First-principles data

With r²SCAN+rVV10, we obtain for the etch step (*O)2(*S)SiF + HF(g) + NH3(g) → (*O)2SiF2 + *SH + NH3(g) (HF breaking the Si-S back bond, with NH3 as the proton's relay; S in place of one of the site's O neighbours) on α-cristobalite SiO2(101) with 4.9 single silanols per nm² (1.63 nm² cell) an outward surface dipole change per cell from before to after the step, with any gas-phase product removed of 0.04 e Å.
Calculations on the Ru_Si substitutional defect at the (011) twin boundary of MnP-type NiSi (solute coverage 1.51 atoms/nm²) with RPBE (remark: not checked against measurements) yield a most-stable-site segregation energy, bulk NiSi same-site reference, negative when bound of -0.16 eV.